Simulation summary

Ru at the Σ9 symmetric tilt grain boundary with [11̄0] tilt axis and (221) habit plane in fcc Cu, substituting for Cu 2.2 Å from the boundary plane, one solute atom per 0.77 nm² | r2SCAN (remark: this method missed its lab check) | ΔE_seg (bulk Cu substitutional reference, negative = exothermic segregation): 0.09 eV